We ran HSE06 ΔSCF on r²SCAN+rVV10 geometries on a surface O atom (bonded to H and 2 Hf; 0.2 Å above the adsorbate-free surface's top heavy atom) beside reacted HCOOH (split into CHO2 (on Hf) and H (on O)) on bare m-HfO$_2$(001) surface (coverage 0.95 per nm²) (remark: its lab check passed, but had no case like this; the surface is metastable, as it has a lower form; other products may be lower) and found that its O 1s binding energy (referenced to the vacuum level of the adsorbate-free surface, calibrated to one measured line) is 537.66 eV and its O 1s core-level shift with respect to the substrate line is 1.62 eV. When a surface O atom (bonded to O and 2 Ti; 1.3 Å below the adsorbate-free surface's top heavy atom) beside reacted F2 (split into 2 × F (on Ti)) on hydroxylated anatase TiO2(001), with 4.7 terminal OH per nm² (coverage 0.78 per nm²) is calculated with HSE06 ΔSCF on r²SCAN+rVV10 geometries (remark: its lab check passed, but had no case like this; the real surface's full reconstruction is left out; other products may be lower; less sure, as electrons probably drifted into a level that the hole pulls down), the O 1s binding energy (referenced to the vacuum level of the adsorbate-free surface, calibrated to one measured line) is 538.64 eV and the O 1s core-level shift with respect to the substrate line is 2.88 eV. We ran PBEsol ΔSCF on r²SCAN+rVV10 geometries on a surface O atom (bonded to H and Ga, and to Al of the adsorbate; level with the adsorbate-free surface's top heavy atom) beside the adsorbed product of the step O-H* + AlMe3 → O-AlMe2* + CH4 on GaAs(110) surface with every topmost Ga capped by one OH and every topmost As by one H (coverage 0.74 per nm²) (remark: its lab check passed, but had no case like this; the surface is metastable, as it has a lower form; the product may have lower forms) and found that its O 1s binding energy (referenced to the vacuum level of the adsorbate-free surface, calibrated to one measured line) is 537.02 eV. We ran PBEsol ΔSCF on r²SCAN+rVV10 geometries on a surface O atom (bonded to H and Si, and to La of the adsorbate; donating an H bond to O; 0.1 Å above the adsorbate-free surface's top heavy atom) beside intact adsorbed La(iPrCp)3 on low-cristobalite SiO$_2$ (101) facet terminated by single silanols at 4.9/nm² (coverage 0.61 per nm²) (remark: its lab check passed, but had no case like this) and found that its O 1s binding energy (referenced to the vacuum level of the adsorbate-free surface, calibrated to one measured line) is 538.56 eV and its O 1s core-level shift with respect to the substrate line is 0.62 eV. We ran HSE06 ΔSCF on r²SCAN+rVV10 geometries on a surface O atom (bonded to H and 2 Al, and to Ga of the adsorbate; donating 2 H bonds to O; 0.2 Å above the adsorbate-free surface's top heavy atom; one of 2 alike) beside reacted Ga2Cl6 (split into 2 × Cl3Ga (on O)) on hydroxylated α-Al$_2$O$_3$(0001) surface with 15.3 bridging OH groups per nm² (coverage 0.73 per nm²) (remark: its lab check passed, but had no case like this; other products may be lower) and found that its O 1s binding energy (referenced to the vacuum level of the adsorbate-free surface, calibrated to one measured line) is 536.41 eV and its O 1s core-level shift with respect to the substrate line is 2.25 eV. We ran HSE06 ΔSCF on r²SCAN+rVV10 geometries on a surface O atom (bonded to 2 Zn, and to Ti of the adsorbate; 1.6 Å below the adsorbate-free surface's top heavy atom) beside reacted TiCl4 (split into Cl3Ti (on F, O and Zn) and Cl (on Zn)) on fluorinated wurtzite-phase ZnO(10-10) carrying 11.9 F/nm² (coverage 0.75 per nm²) (remark: its lab check passed, but had no case like this; the surface is metastable, as it has a lower form; other products may be lower) and found that its O 1s binding energy (referenced to the vacuum level of the adsorbate-free surface, calibrated to one measured line) is 538.00 eV and its O 1s core-level shift with respect to the substrate line is 0.75 eV. When an O atom (in CO; bonded to C, and to 3 Ta of the surface) of reacted CO2 (split into CO (on Ta) and O (on Ta)) on clean Ta(110) surface (coverage 0.81 per nm²) is calculated with RPBE ΔSCF on r²SCAN+rVV10 geometries (remark: other products may be lower), the E$_B$(O 1s) (E$_F$ = 0, calibrated to one experimental line) is 532.35 eV. We ran PBEsol ΔSCF on r²SCAN+rVV10 geometries on an O atom (in C5MoO5; bonded to C; one of 5 alike) of reacted Mo(CO)6 (split into C5MoO5 (on Ge and Si) and CO (on Si)) on adsorbate-free (100) surface of Si$_{0.5}$Ge$_{0.5}$ with p(2×2)-ordered tilted dimers (coverage 0.82 per nm²) (remark: its lab check passed, but had no case like this; one random arrangement of the alloy; other products may be lower; less sure, as electrons probably drifted into a level that the hole pulls down) and found that its O 1s binding energy (referenced to the vacuum level of the adsorbate-free surface, calibrated to one measured line) is 537.82 eV. When a surface O atom (bonded to 2 Ga; accepting an H bond from N, accepting an H bond from O; 1.7 Å below the adsorbate-free surface's top heavy atom) beside reacted HfCp(NMe2)3 (turned into C11H25HfN3 (with H2 from the slab, on O)) on hydroxylated β-Ga$_2$O$_3$(010) surface with 5.8 terminal and 5.8 bridging OH groups per nm² (coverage 0.73 per nm²) is calculated with r²SCAN ΔSCF on r²SCAN+rVV10 geometries (remark: its lab check passed, but had no case like this; other products may be lower), the O 1s binding energy (referenced to the vacuum level of the adsorbate-free surface, calibrated to one measured line) is 534.76 eV, the O 1s core-level shift with respect to the substrate line is -0.98 eV, the O 1s core-level shift excluding final-state screening, relative to the same line of the substrate is -0.91 eV and the O 1s XPS shift due to final-state effects, measured from the substrate's own peak is -0.07 eV. We ran r²SCAN ΔSCF on r²SCAN+rVV10 geometries on an O atom (in HOZn; bonded to H and Zn; accepting an H bond from O) of the adsorbed product of the step O-ZnEt* + H2O → O-Zn(OH)* + C2H6 (earlier: ZnEt2 binds at O-H and loses Et as C2H6) on hydroxylated bixbyite In$_2$O$_3$(111) surface with 3.4 bridging OH groups per nm² (coverage 0.56 per nm²) (remark: its lab check passed, but had no case like this; the product may have lower forms) and found that its O 1s binding energy (referenced to the vacuum level of the adsorbate-free surface, calibrated to one measured line) is 536.17 eV, its O 1s core-level shift with respect to the substrate line is 2.30 eV, its O 1s core-level shift excluding final-state screening, relative to the same line of the substrate is 0.52 eV and its O 1s XPS shift due to final-state effects, measured from the substrate's own peak is 1.78 eV. We ran r²SCAN ΔSCF on r²SCAN+rVV10 geometries on an O atom (in C3CoO3; bonded to C) of reacted Co(CO)3(NO) (split into C3CoO3 (on Si and Ti), N (on Si and Ti) and O (on Si and Ti)) on pristine C54 TiSi$_2$(001) (coverage 0.64 per nm²) (remark: its lab check passed, but had no case like this; the thin slab distorts; the surface is metastable, as it has a lower form; other products may be lower) and found that its E$_B$(O 1s) (E$_F$ = 0, calibrated to one experimental line) is 532.63 eV. When an O atom (in C5HF6O2; bonded to C, and to Ga of the surface; O-C 1.32 Å, O-surface Ga 1.87 Å) of reacted hexafluoroacetylacetone (enol) (split into C5HF6O2 (on Ga and N) and H (on N)) on clean GaN(10-10) surface (coverage 1.01 per nm²) is calculated with r²SCAN ΔSCF on r²SCAN+rVV10 geometries (remark: its lab check passed, but had no case like this; other products may be lower), the O 1s binding energy (referenced to the vacuum level of the adsorbate-free surface, calibrated to one measured line) is 536.75 eV. When an O atom (bonded to Mo) of intact adsorbed MoOCl4 on bare Ge(100) p(2×2) surface with tilted dimers (coverage 0.78 per nm²) is calculated with HSE06 ΔSCF on r²SCAN+rVV10 geometries (remark: its lab check passed, but had no case like this; at best metastable, as a reacted form is lower; less sure, as electrons probably drifted into a level that the hole pulls down), the O 1s binding energy (referenced to the vacuum level of the adsorbate-free surface, calibrated to one measured line) is 536.52 eV. When a surface O atom (bonded to 2 Ru, and to Ti of the adsorbate; 0.4 Å above the adsorbate-free surface's top heavy atom) beside intact adsorbed TiF4 on O-precovered Ru(0001) (0.25 ML, hcp sites, 2×2) (coverage 0.99 per nm²) is calculated with PBEsol ΔSCF on r²SCAN+rVV10 geometries (remark: its lab check passed, but had no case like this; a bond of the surface opens), the E$_B$(O 1s) (E$_F$ = 0, calibrated to one experimental line) is 530.29 eV. We ran r²SCAN ΔSCF on r²SCAN+rVV10 geometries on an O atom (bonded to H and C, and to Pd of the surface) of intact adsorbed EtOH on clean Pd(111) surface (coverage 0.95 per nm²) and found that its E$_B$(O 1s) (E$_F$ = 0, calibrated to one experimental line) is 532.34 eV. When an O atom (in C2H5O; bonded to C, and to 2 Y of the surface) of reacted EtOH (split into C2H5O (on Y) and H (on O)) on clean bixbyite Y$_2$O$_3$(111) surface (coverage 0.52 per nm²) is calculated with HSE06 ΔSCF on r²SCAN+rVV10 geometries (remark: its lab check passed, but had no case like this; other products may be lower), the O 1s binding energy (referenced to the vacuum level of the adsorbate-free surface, calibrated to one measured line) is 535.41 eV and the O 1s core-level shift with respect to the substrate line is 1.66 eV.